Simulation summary

compound, space group, case, method, result
Y10O9(O2)6, P-1, -, r2SCAN+rVV10, density 5.21 g/cm³; energy above competing phases 26 meV/atom; cohesive energy 6.50 eV/atom
Ca3ZnC, Pm-3m, -, DFT-r2SCAN, volume 25.8 Å³/atom
Au2Ti6N5, R-3m, -, DFT-r2SCAN, energy above competing phases 27 meV/atom; states at Fermi level 0.56 per eV per atom
C49 hafnium disilicide(021) slab, -, -, RPBE, adsorption energy of C by RPBE 1.71 eV
LiP3H2, P6_122, -, HSEsol, calculated band gap 2.57 eV
CoNi3Sb4(001) slab, Pmma, slab: large, RPBE, adsorption energy of H by RPBE -0.13 eV; adsorption energy of S by RPBE -0.32 eV; adsorption energy of H less that of S by RPBE 0.20 eV
Gd4IrTe3(001) slab, P2_1/m, -, r2SCAN+rVV10, work function 3.13 eV
LaGdSiO5, P21/c, -, DFT-r2SCAN, bulk modulus 131 GPa
Ca2Mg7NiTe9, R3m, -, r2SCAN+rVV10, energy of formation -1.11 eV/atom
Ba2RhH6, Fm-3m, -, DFT-r2SCAN, volume 14.5 Å³/atom
Cu3Ga3Si5P8S4, I-4, -, DFT-HSE06, volume 18.9 Å³/atom
Ca2YNbO6, P21/c, -, DFT-r2SCAN, net moment 0.00 μB/atom